Relaxed structures from a DFT study of B on Si's site at the C core of the 30° Shockley partial in SiC (F-43m)

They can include metastable forms and reference structures, such as a clean host or a free molecule. Learned potentials proposed many of the starting structures, and made any amorphous part.

The defect in the dipole's cell (BC288Si287, charge +1), relaxed in r2SCAN:
576
Lattice="16.4965 -15.1155 0.7512 15.6266 15.1155 -0.6638 0 0 12.3218" pbc="T T T"
C 9.607 7.222 -0.271
Si 20.335 5.356 -0.16
C 20.322 7.228 -0.17
Si 11.401 7.843 -0.19
Si 22.092 7.866 -0.225
C 11.421 9.747 -0.175
Si 13.26 2.819 -0.086
Si 18.609 2.835 -0.068
C 13.22 4.709 -0.14
C 18.572 4.715 -0.117
Si 14.997 5.336 -0.118
C 14.985 7.224 -0.133
Si 16.765 7.852 -0.128
C 16.772 9.738 -0.107
Si 13.219 10.366 -0.114
Si 18.552 10.366 -0.125
C 18.574 12.249 -0.075
Si 16.933 0.313 0.045
C 16.854 2.198 -0.045
C 13.264 12.263 -0.048
Si 15.072 12.896 -0.026
C 15.177 -0.318 0.059
Si 11.622 0.297 0.064
C 13.502 -2.833 0.168
Si 9.975 -2.206 0.247
Si 20.641 -2.199 0.195
C 9.916 -0.324 0.208
C 22.521 -5.337 0.323
C 24.325 -2.763 0.343
Si 8.254 -4.802 0.367
Si 24.314 -4.701 0.391
C 8.274 -2.991 0.361
C 6.465 -5.391 0.453
Si 4.719 -2.229 0.547
Si 26.158 -2.212 0.616
C 4.759 -0.34 0.666
Si 3.07 0.316 0.745
C 31.679 -0.322 0.837
C 26.326 -0.303 0.862
Si 29.934 0.322 0.879
C 3.24 2.208 0.911
Si 5.069 2.811 0.975
Si 26.558 2.914 1.113
C 5.1 4.708 1.059
Si 24.768 0.517 1.195
C 26.549 4.769 1.159
Si 6.911 5.299 1.194
Si 8.708 7.856 1.243
C 7.49 -0.439 1.265
C 8.791 2.026 1.319
C 24.782 2.311 1.26
C 10.517 4.68 1.329
Si 22.993 5.391 1.292
C 22.987 7.251 1.298
Si 10.528 2.76 1.386
Si 21.257 2.861 1.415
C 15.902 4.711 1.43
C 21.236 4.733 1.373
Si 12.301 5.318 1.382
Si 17.671 5.343 1.421
C 12.3 7.219 1.363
C 17.658 7.226 1.408
Si 14.088 7.846 1.403
Si 19.432 7.859 1.38
C 14.103 9.741 1.426
C 19.436 9.737 1.397
Si 15.894 10.368 1.442
B 8.982 0.242 1.517
C 14.178 2.195 1.477
C 19.517 2.206 1.479
Si 15.942 2.826 1.481
C 15.933 12.259 1.501
Si 17.727 12.895 1.491
C 12.521 -0.324 1.621
C 17.857 -0.317 1.6
C 23.21 -0.283 1.609
Si 14.266 0.309 1.588
Si 19.605 0.325 1.579
C 14.403 -12.9 1.682
Si 16.195 -12.269 1.664
C 16.233 -10.38 1.726
Si 18.024 -9.755 1.741
Si 16.221 -4.716 1.741
C 16.178 -2.831 1.693
Si 12.601 -2.203 1.707
Si 17.944 -2.203 1.694
Si 12.701 -9.725 1.771
C 12.692 -7.852 1.793
C 18.034 -7.862 1.765
Si 14.469 -7.224 1.763
Si 19.824 -7.242 1.803
C 14.448 -5.344 1.753
C 19.816 -5.344 1.786
Si 10.886 -4.721 1.814
Si 21.603 -4.721 1.836
C 10.854 -2.851 1.78
C 21.578 -2.815 1.778
Si 7.389 -2.254 1.836
Si 23.363 -2.189 1.822
C 23.416 -7.895 1.923
Si 9.137 -7.238 1.894
C 9.125 -5.379 1.908
C 25.217 -5.337 1.968
Si 5.585 -4.747 2.006
C 5.607 -2.877 2.033
Si 27.022 -4.739 2.104
Si 5.862 0.276 2.106
C 27.054 -2.829 2.169
Si 28.878 -2.22 2.247
C 2.192 -0.326 2.272
Si 0.45 0.316 2.317
C 28.993 -0.317 2.393
Si 27.28 0.365 2.462
C 5.993 2.154 2.506
C 27.379 2.24 2.632
Si 25.667 5.391 2.725
Si 7.843 2.691 2.757
Si 23.871 2.925 2.826
C 7.819 4.64 2.762
C 23.89 4.769 2.814
Si 9.604 5.301 2.838
C 9.607 7.22 2.809
C 13.216 4.704 2.94
Si 20.335 5.358 2.919
C 14.985 7.223 2.947
C 20.323 7.233 2.909
Si 11.4 7.845 2.888
Si 22.093 7.875 2.851
C 11.416 9.752 2.905
C 11.478 2.181 2.966
C 16.854 2.198 3.032
C 22.157 2.233 2.959
Si 13.251 2.812 2.993
Si 18.608 2.836 3.011
C 18.573 4.717 2.961
Si 14.995 5.333 2.961
Si 16.766 7.853 2.952
C 16.778 9.741 2.972
Si 13.216 10.367 2.965
Si 18.562 10.371 2.954
C 13.254 12.266 3.03
C 18.604 12.26 3.002
C 9.733 -0.32 3.118
C 15.191 -0.32 3.133
C 20.52 -0.31 3.147
Si 11.526 0.297 3.108
Si 16.939 0.313 3.12
Si 22.235 0.369 3.09
Si 15.06 12.896 3.052
C 17.06 -12.904 3.194
Si 13.545 -12.252 3.241
Si 18.864 -12.278 3.209
C 13.511 -2.839 3.246
Si 15.267 -2.204 3.22
C 13.568 -10.37 3.297
C 18.906 -10.385 3.282
Si 20.707 -9.771 3.338
Si 15.354 -9.743 3.276
C 15.356 -7.858 3.3
Si 11.803 -7.227 3.346
Si 17.139 -7.233 3.302
C 11.785 -5.356 3.338
C 17.123 -5.345 3.29
Si 13.55 -4.717 3.293
Si 18.903 -4.722 3.31
C 18.863 -2.83 3.258
Si 9.931 -2.18 3.294
Si 20.635 -2.203 3.28
C 10.032 -7.869 3.406
C 20.721 -7.87 3.358
Si 22.517 -7.256 3.435
C 22.519 -5.339 3.406
Si 8.219 -4.723 3.449
C 24.318 -2.77 3.43
C 6.457 -5.373 3.531
Si 24.312 -4.708 3.476
C 8.18 -2.819 3.451
Si 4.779 -2.235 3.616
Si 26.148 -2.212 3.702
C 4.958 -0.345 3.707
Si 3.162 0.303 3.798
C 26.296 -0.297 3.94
C 31.643 -0.322 3.914
Si 29.903 0.326 3.962
C 3.263 2.197 3.983
Si 5.084 2.803 4.043
C 5.106 4.704 4.131
Si 26.548 2.914 4.209
C 26.546 4.769 4.246
Si 6.914 5.296 4.261
Si 8.708 7.856 4.323
Si 24.751 0.52 4.362
C 8.752 2.124 4.416
C 24.771 2.313 4.353
C 10.517 4.689 4.413
Si 22.989 5.392 4.373
C 12.3 7.222 4.442
C 22.985 7.251 4.37
Si 10.547 2.786 4.468
Si 21.248 2.86 4.504
C 15.902 4.71 4.51
C 21.232 4.732 4.451
Si 12.306 5.323 4.462
Si 17.671 5.341 4.501
C 17.656 7.223 4.488
Si 14.089 7.847 4.482
Si 19.429 7.853 4.461
C 14.104 9.742 4.503
C 19.428 9.729 4.481
Si 15.894 10.369 4.519
Si 14.266 0.308 4.643
C 14.179 2.194 4.554
C 19.508 2.205 4.558
Si 15.943 2.824 4.559
C 15.934 12.26 4.573
Si 17.728 12.897 4.56
Si 16.188 -12.267 4.745
C 12.517 -0.326 4.655
C 17.841 -0.319 4.677
C 23.182 -0.288 4.683
Si 19.584 0.322 4.662
C 14.391 -12.898 4.763
C 16.229 -10.379 4.807
Si 18.021 -9.753 4.821
C 18.032 -7.862 4.846
Si 14.467 -7.226 4.846
C 14.445 -5.345 4.836
Si 16.218 -4.718 4.823
C 10.849 -2.85 4.825
C 16.173 -2.834 4.775
Si 12.6 -2.205 4.77
Si 17.937 -2.205 4.775
Si 8.928 0.252 4.766
Si 12.698 -9.726 4.856
C 12.69 -7.853 4.877
Si 19.822 -7.242 4.884
C 19.814 -5.345 4.868
Si 10.885 -4.724 4.877
Si 21.6 -4.722 4.919
C 21.571 -2.817 4.861
Si 23.354 -2.187 4.91
C 23.418 -7.897 4.999
Si 9.136 -7.242 4.954
C 9.125 -5.383 4.95
C 25.216 -5.337 5.049
Si 5.574 -4.765 5.097
C 5.578 -2.902 5.146
Si 7.34 -2.294 5.096
Si 27.019 -4.733 5.186
C 27.047 -2.818 5.255
Si 28.872 -2.216 5.33
C 2.2 -0.323 5.311
Si 0.452 0.317 5.369
Si 5.725 0.287 5.363
C 28.976 -0.314 5.479
Si 27.252 0.366 5.589
C 5.958 2.175 5.603
C 7.341 -0.492 5.673
C 27.372 2.241 5.721
C 7.809 4.666 5.85
Si 25.657 5.4 5.811
Si 7.804 2.748 5.869
Si 23.863 2.932 5.924
C 23.878 4.783 5.891
Si 9.605 5.312 5.923
C 9.608 7.226 5.89
Si 22.091 7.863 5.931
C 11.499 2.184 6.047
C 22.147 2.227 6.035
C 13.222 4.71 6.02
C 18.571 4.714 6.043
Si 14.999 5.336 6.042
Si 20.333 5.354 6.001
C 14.985 7.224 6.027
C 20.321 7.226 5.99
Si 11.402 7.849 5.968
Si 16.765 7.851 6.032
C 11.42 9.754 5.982
Si 13.219 10.369 6.043
Si 18.55 10.364 6.034
C 16.851 2.196 6.115
Si 13.266 2.822 6.072
Si 18.606 2.833 6.094
C 16.771 9.737 6.052
C 18.569 12.247 6.084
C 13.262 12.267 6.105
Si 15.069 12.897 6.129
C 15.171 -0.319 6.214
C 20.487 -0.309 6.211
Si 11.66 0.297 6.194
Si 16.927 0.311 6.201
Si 22.212 0.35 6.172
C 17.062 -12.904 6.267
Si 13.537 -12.253 6.326
Si 18.867 -12.278 6.281
C 13.498 -2.833 6.326
C 18.855 -2.834 6.337
Si 15.259 -2.203 6.3
C 9.967 -0.363 6.258
C 13.566 -10.371 6.379
C 18.908 -10.386 6.356
Si 20.709 -9.775 6.415
Si 15.352 -9.744 6.358
C 15.355 -7.859 6.381
C 20.722 -7.873 6.436
Si 11.798 -7.221 6.428
Si 17.137 -7.235 6.383
C 11.774 -5.346 6.419
C 17.121 -5.347 6.371
Si 13.544 -4.714 6.374
Si 18.9 -4.724 6.391
Si 9.988 -2.246 6.382
Si 20.622 -2.199 6.359
C 10.022 -7.851 6.487
Si 22.518 -7.257 6.514
C 22.519 -5.341 6.486
Si 8.254 -4.811 6.523
C 8.273 -2.995 6.518
C 24.317 -2.769 6.509
C 6.464 -5.394 6.61
Si 24.312 -4.702 6.557
Si 4.71 -2.234 6.703
Si 26.144 -2.185 6.798
C 4.735 -0.339 6.815
Si 3.052 0.318 6.898
C 31.672 -0.32 6.986
Si 29.926 0.324 7.037
C 26.283 -0.279 7.073
C 3.237 2.209 7.07
Si 5.065 2.814 7.134
C 5.1 4.71 7.22
Si 26.523 2.912 7.295
C 26.544 4.772 7.326
C 7.369 -0.502 7.413
C 24.748 2.353 7.422
Si 6.908 5.308 7.353
Si 8.709 7.86 7.405
C 8.786 2.143 7.479
Si 10.564 2.803 7.547
C 10.525 4.699 7.491
C 21.234 4.732 7.534
Si 12.311 5.33 7.543
Si 22.988 5.399 7.455
C 12.303 7.226 7.522
C 22.984 7.258 7.455
Si 19.43 7.855 7.541
C 14.18 2.195 7.639
C 19.511 2.205 7.642
Si 15.945 2.825 7.642
Si 21.255 2.856 7.583
C 15.902 4.711 7.592
Si 17.672 5.342 7.583
C 17.657 7.224 7.569
Si 14.091 7.85 7.563
C 14.104 9.744 7.584
C 19.43 9.731 7.557
Si 15.893 10.369 7.602
C 23.086 -0.311 7.691
Si 9.002 0.267 7.725
Si 14.273 0.31 7.749
Si 19.584 0.321 7.739
Si 24.719 0.535 7.749
C 15.932 12.261 7.659
Si 17.724 12.895 7.65
C 14.398 -12.9 7.84
Si 16.192 -12.269 7.823
C 12.521 -0.323 7.782
C 17.839 -0.319 7.761
C 16.231 -10.381 7.887
Si 18.023 -9.756 7.901
Si 12.694 -9.725 7.936
C 18.032 -7.865 7.926
Si 14.466 -7.225 7.925
C 14.444 -5.344 7.914
C 19.811 -5.35 7.947
Si 16.217 -4.718 7.902
C 10.852 -2.848 7.94
C 16.17 -2.833 7.855
C 21.556 -2.827 7.938
Si 12.605 -2.205 7.868
Si 17.935 -2.206 7.855
C 12.689 -7.85 7.955
Si 19.821 -7.245 7.964
Si 10.886 -4.724 7.976
Si 21.596 -4.724 7.998
Si 7.362 -2.301 7.998
Si 23.329 -2.172 7.966
C 23.417 -7.891 8.083
Si 9.136 -7.237 8.056
C 9.124 -5.377 8.068
C 25.22 -5.334 8.129
Si 5.578 -4.761 8.167
C 5.59 -2.893 8.194
Si 27.025 -4.733 8.264
C 27.063 -2.829 8.33
Si 5.802 0.271 8.273
Si 28.887 -2.218 8.407
C 2.188 -0.326 8.43
Si 0.447 0.317 8.474
C 29.027 -0.319 8.553
Si 27.305 0.336 8.638
C 5.99 2.15 8.665
C 27.379 2.231 8.794
Si 7.824 2.734 8.95
C 7.814 4.659 8.93
Si 25.662 5.4 8.89
Si 23.885 2.961 8.994
C 23.878 4.805 8.979
Si 9.607 5.311 9.005
C 9.608 7.225 8.97
Si 11.403 7.847 9.049
Si 22.093 7.875 9.014
C 11.482 2.184 9.131
C 22.165 2.229 9.119
C 13.218 4.707 9.101
C 18.574 4.716 9.124
Si 14.998 5.335 9.123
Si 20.336 5.358 9.081
C 14.986 7.225 9.108
C 20.324 7.233 9.071
Si 16.767 7.853 9.113
C 16.776 9.742 9.133
C 11.42 9.75 9.064
Si 13.218 10.368 9.126
Si 18.56 10.37 9.115
Si 22.217 0.341 9.235
C 16.855 2.198 9.197
Si 13.26 2.817 9.157
Si 18.61 2.835 9.175
C 13.261 12.264 9.191
C 18.6 12.259 9.163
Si 15.065 12.896 9.214
C 15.188 -0.319 9.302
C 20.492 -0.311 9.306
Si 11.577 0.301 9.301
Si 16.938 0.313 9.287
C 17.059 -12.904 9.352
Si 13.537 -12.256 9.402
Si 18.863 -12.277 9.369
C 18.907 -10.385 9.442
Si 15.352 -9.744 9.437
C 13.509 -2.836 9.41
C 18.855 -2.833 9.419
Si 15.266 -2.203 9.384
Si 20.625 -2.201 9.439
C 9.789 -0.339 9.384
C 13.568 -10.371 9.457
Si 20.707 -9.77 9.501
C 15.355 -7.858 9.461
C 20.723 -7.869 9.518
Si 11.803 -7.222 9.509
Si 17.138 -7.234 9.463
C 11.783 -5.348 9.504
C 17.121 -5.346 9.451
Si 13.55 -4.715 9.456
Si 18.9 -4.723 9.47
Si 9.942 -2.209 9.479
C 10.032 -7.86 9.569
Si 22.519 -7.252 9.597
C 22.523 -5.334 9.565
Si 8.218 -4.725 9.613
Si 24.317 -4.691 9.632
C 8.179 -2.816 9.611
C 24.331 -2.75 9.58
C 6.457 -5.373 9.693
Si 4.773 -2.242 9.782
Si 26.18 -2.194 9.872
C 4.95 -0.351 9.874
Si 3.155 0.301 9.964
C 31.662 -0.323 10.077
Si 29.925 0.322 10.124
Si 24.784 0.533 10.131
C 3.261 2.196 10.144
C 26.425 -0.316 10.172
Si 5.081 2.801 10.211
C 5.106 4.703 10.293
Si 26.547 2.917 10.37
C 26.554 4.777 10.406
Si 6.912 5.3 10.436
C 24.788 2.347 10.506
Si 22.99 5.401 10.536
C 22.985 7.259 10.539
Si 8.708 7.859 10.485
C 8.752 2.125 10.578
Si 10.548 2.788 10.639
C 10.517 4.69 10.574
C 21.235 4.734 10.615
Si 12.306 5.324 10.625
C 12.301 7.222 10.603
C 17.657 7.224 10.65
Si 14.09 7.848 10.644
Si 19.43 7.855 10.623
C 19.429 9.73 10.642
C 14.18 2.195 10.718
C 19.516 2.206 10.724
Si 15.944 2.825 10.722
Si 21.26 2.86 10.656
C 15.902 4.711 10.672
Si 17.672 5.342 10.663
C 14.105 9.742 10.665
Si 15.895 10.369 10.682
C 15.935 12.261 10.737
Si 17.73 12.896 10.725
C 12.515 -0.325 10.843
C 17.849 -0.317 10.85
C 23.217 -0.27 10.807
Si 14.268 0.309 10.819
Si 19.595 0.324 10.825
C 14.399 -12.899 10.92
Si 16.19 -12.267 10.905
C 16.175 -2.832 10.938
Si 12.6 -2.204 10.94
Si 17.94 -2.204 10.938
C 16.231 -10.378 10.968
Si 18.022 -9.752 10.982
Si 12.701 -9.722 11.015
C 18.034 -7.86 11.007
C 12.694 -7.849 11.037
Si 14.469 -7.223 11.006
Si 19.824 -7.24 11.045
C 14.447 -5.343 10.997
C 19.817 -5.342 11.027
Si 10.884 -4.718 11.048
Si 16.22 -4.716 10.984
C 10.848 -2.841 11.007
C 21.579 -2.811 11.015
Si 23.364 -2.157 11.047
Si 8.935 0.262 11.024
Si 9.137 -7.236 11.117
C 9.125 -5.377 11.115
Si 21.605 -4.715 11.076
C 23.418 -7.895 11.163
C 25.219 -5.334 11.208
Si 5.576 -4.763 11.261
Si 27.026 -4.741 11.347
C 5.58 -2.9 11.308
Si 7.343 -2.283 11.268
C 27.066 -2.841 11.418
Si 28.888 -2.217 11.494
C 2.209 -0.324 11.482
Si 0.46 0.316 11.537
Si 5.739 0.286 11.533
C 29.026 -0.318 11.653
Si 27.304 0.345 11.699
C 5.957 2.172 11.764
C 7.355 -0.484 11.853
C 27.392 2.232 11.873
Si 23.893 2.93 12.043
C 7.811 4.654 12.016
Si 25.664 5.404 11.965
Si 7.817 2.717 12.063
C 23.888 4.781 12.058
Si 9.602 5.304 12.089
C 11.497 2.184 12.208
C 22.169 2.239 12.198
Si 22.26 0.372 12.291
C 17.064 -12.904 12.429
Si 18.869 -12.279 12.445
C 20.536 -0.306 12.387
Si 13.546 -12.255 12.482
C 13.572 -10.371 12.538
C 18.909 -10.386 12.517
Si 15.355 -9.743 12.518
C 15.358 -7.858 12.541
Si 17.14 -7.232 12.544
C 17.126 -5.344 12.532
Si 13.546 -4.713 12.536
C 18.868 -2.828 12.499
Si 15.262 -2.202 12.464
Si 20.71 -9.775 12.578
C 20.723 -7.872 12.597
C 10.025 -7.848 12.648
Si 11.8 -7.219 12.588
C 11.777 -5.346 12.582
Si 18.906 -4.72 12.55
Si 22.518 -7.255 12.676
